Simulation summary

Calculations on the titanium niobium oxide TiNbO₄ (I-4m2) with PBE yield a total magnetic moment per atom of 0.11 μ_B/atom.
Calculations on cubic cadmium fluoride (in the unit cell of CaF₂) with PBE+D3 yield a minimum optical phonon frequency ω_min at the Γ point (imaginary modes negative) of 200.4 cm-1, an average high-frequency dielectric constant of 2.817, a static refractive index n(0) averaged over directions of 1.678 and a birefringence Δn (ne − no) of 0.000. Measurements on unstrained CdF2 (C1 (fluorite), Fm-3m) find a refractive index of 1.56 (at 589 nm). Measurements on unstrained CdF2 (fluorite, Fm-3m) find an electronic permittivity of 2.4.
With r²SCAN+rVV10, we obtain for 2H-tungsten ditelluride a minimum optical phonon frequency ω_min at the Γ point (imaginary modes negative) of 20.65 cm-1.
With LDA, we obtain for a sheet of WReS4 a density of electronic states g(E) within roughly 0.2 eV on either side of the Fermi level of 0.463 states/eV per atom.
Calculations on ordered Si₀.₃₇₅Ge₀.₆₂₅ (P-43m) (-0.5% equibiaxial strain in (001)) with PBE0@PBE yield a calculated E_gap of 1.44 eV.
Calculations on ordered Hf₀.₂₅Ti₀.₇₅N (Cmmm) (biaxially strained by +2% in the (001) plane, cell otherwise fixed) with GFN1-xTB (tight binding) yield an energy difference ΔE with respect to the unstrained lattice of 12.49 meV/atom and an average of the two in-plane principal stresses (tension taken as positive) of 9.172 GPa.
Calculations on Ti₄Al₂CN (P-3m1) (-1% equibiaxial strain in (0001)) with PBEsol yield a lattice strain Δd/d0 of the (0001) planes of 0.619 %.
Calculations on the scandium yttrium aluminum oxide ScYAl₂O₆ (R3) with SevenNet-0 (machine-learned potential) yield a bulk modulus of 173 GPa.